Simulation summary

* In₅SnSb₂AsTe (space group P1, triclinic): PET-OMat-S (machine-learned potential) shear sound speed (polycrystalline) 1.799 km s⁻¹, Debye temperature Θ_D from the average sound velocity 181.7 K
* Au4Mg2SiGeS6Se2 (space group Cm): PET-MAD-S 1.6 (machine-learned potential) shear sound speed (polycrystalline) 1.686 km s⁻¹, Debye temperature Θ_D from the average sound velocity 199.3 K
* Ga₅Sb₂AsSe₃ (space group Pmm2, orthorhombic): PET-OMAD-S (machine-learned potential) shear sound speed (polycrystalline) 1.944 km s⁻¹, Debye temperature Θ_D from the average sound velocity 215.7 K
* Lu₂Sc₄Zn₅Si (space group C2/m, monoclinic): MACE-MPA-0 (machine-learned potential) shear sound speed (polycrystalline) 2.421 km s⁻¹, Debye temperature Θ_D from the average sound velocity 299.3 K
* In4AlP2Sb3 (space group C2): DFT (PBEsol) shear sound speed (polycrystalline) 2.259 km s⁻¹, Debye temperature Θ_D from the average sound velocity 243.3 K
* Pt2Te2Se5S3 (space group P1): r²SCAN+D3(BJ) shear sound speed (polycrystalline) 1.592 km s⁻¹, Debye temperature Θ_D from the average sound velocity 183.5 K
* Sc₂GaF₉ (space group P3̄m1, trigonal): PET-MAD-S 1.6 (machine-learned potential) shear sound speed (polycrystalline) 3.945 km s⁻¹, Debye temperature Θ_D from the average sound velocity 528.4 K
* Ta4Se3S3 (space group Pm): DFT (PBEsol) shear sound speed (polycrystalline) 2.417 km s⁻¹, Debye temperature Θ_D from the average sound velocity 303.7 K
* BaSr₃Mg₂Si₄O₁₄ (space group Cm, monoclinic): rigid-ion Morse (force field) shear sound speed (polycrystalline) 3.051 km s⁻¹, Debye temperature Θ_D from the average sound velocity 412.8 K
* ordered Mo₁.₅W₀.₅S₃ (space group Pm, monoclinic): SevenNet-l3i5 (machine-learned potential) shear sound speed (polycrystalline) 2.470 km s⁻¹, Debye temperature Θ_D from the average sound velocity 321.4 K
* Hf2SnGeO8 (space group I-4m2): DFT (PBEsol) shear sound speed (polycrystalline) 2.917 km s⁻¹, Debye temperature Θ_D from the average sound velocity 424.6 K
* Cu4ZnHgGe2S2Se6 (space group Cm): PET-OMAD-S (machine-learned potential) shear sound speed (polycrystalline) 2.013 km s⁻¹, Debye temperature Θ_D from the average sound velocity 243.2 K
* Ca₄Mg₄Si₃Ge (space group I4mm, tetragonal): SevenNet-0 (machine-learned potential) shear sound speed (polycrystalline) 2.906 km s⁻¹, Debye temperature Θ_D from the average sound velocity 338.9 K
* ordered Cd₀.₈Hg₀.₂S (space group Imm2, orthorhombic): WC shear sound speed (polycrystalline) 1.707 km s⁻¹, Debye temperature Θ_D from the average sound velocity 196.1 K
* Ca₆Sc₂Cu₅Au₃ (space group I4mm, tetragonal): SevenNet-0 (machine-learned potential) shear sound speed (polycrystalline) 1.779 km s⁻¹, Debye temperature Θ_D from the average sound velocity 213.2 K
* Ca₄PdPt₃In₂ (space group P1, triclinic): PET-OMAD-S (machine-learned potential) shear sound speed (polycrystalline) 1.866 km s⁻¹, Debye temperature Θ_D from the average sound velocity 221.7 K
* Hg₂SiGeS₂ (space group Pc, monoclinic): PET-OMAD-S (machine-learned potential) shear sound speed (polycrystalline) 1.324 km s⁻¹, Debye temperature Θ_D from the average sound velocity 158.4 K
* VRu3Ge2 (space group P4/mmm): DFT (PBEsol) shear sound speed (polycrystalline) 3.191 km s⁻¹, Debye temperature Θ_D from the average sound velocity 447.8 K
* Mg₂Cd₄SSe₅ (space group P1, triclinic): SevenNet-0 (machine-learned potential) shear sound speed (polycrystalline) 1.809 km s⁻¹, Debye temperature Θ_D from the average sound velocity 198.8 K
* Mg8Ga2SnPb (space group I4/mmm): PET-OMat-S (machine-learned potential) shear sound speed (polycrystalline) 2.357 km s⁻¹, Debye temperature Θ_D from the average sound velocity 267.9 K
* Nb₁₂Bi₃Sb (space group Fm3̄, cubic): PET-MAD-S 1.6 (machine-learned potential) shear sound speed (polycrystalline) 2.783 km s⁻¹, Debye temperature Θ_D from the average sound velocity 345.5 K
* RbKOsO₂F₄ (space group Cm, monoclinic): SevenNet-0 (machine-learned potential) shear sound speed (polycrystalline) 1.615 km s⁻¹, Debye temperature Θ_D from the average sound velocity 210.9 K
* Zr4Fe2Pt2SbAs3 (space group C2): MACE-MPA-0 (machine-learned potential) shear sound speed (polycrystalline) 2.383 km s⁻¹, Debye temperature Θ_D from the average sound velocity 300.7 K
* V₈Co₃Pd₉ (space group Cm, monoclinic): PET-OMat-S (machine-learned potential) shear sound speed (polycrystalline) 2.504 km s⁻¹, Debye temperature Θ_D from the average sound velocity 348.8 K
* Cd₂Hg₂SiGeSe₈ (space group C2, monoclinic): MACE-MPA-0 (machine-learned potential) shear sound speed (polycrystalline) 1.577 km s⁻¹, Debye temperature Θ_D from the average sound velocity 172.2 K
* HfZrTi₂Cu₄Si₈ (space group I4mm, tetragonal): PET-OMAD-S (machine-learned potential) shear sound speed (polycrystalline) 3.611 km s⁻¹, Debye temperature Θ_D from the average sound velocity 493.1 K
* RuAlGa (space group Fdd2, orthorhombic): PET-OMat-S+D3(BJ) (machine-learned potential) shear sound speed (polycrystalline) 3.391 km s⁻¹, Debye temperature Θ_D from the average sound velocity 469.4 K
* FeNiGa₆ (space group Pmn2₁, orthorhombic): MACE-MPA-0 (machine-learned potential) shear sound speed (polycrystalline) 2.577 km s⁻¹, Debye temperature Θ_D from the average sound velocity 338.6 K
* MgScAg₁₀ (space group Imm2, orthorhombic): SevenNet-l3i5 (machine-learned potential) shear sound speed (polycrystalline) 1.499 km s⁻¹, Debye temperature Θ_D from the average sound velocity 191.2 K
* Zr3Si2Ge (space group C2/c): PET-OMAD-S (machine-learned potential) shear sound speed (polycrystalline) 3.593 km s⁻¹, Debye temperature Θ_D from the average sound velocity 455.8 K
* IrSiTe (space group P21/c): DFT (PBEsol) shear sound speed (polycrystalline) 2.968 km s⁻¹, Debye temperature Θ_D from the average sound velocity 366.2 K
* Ti₈Mn₂Co₅Rh (space group I4/mmm, tetragonal): PET-OMat-S (machine-learned potential) shear sound speed (polycrystalline) 3.013 km s⁻¹, Debye temperature Θ_D from the average sound velocity 423.4 K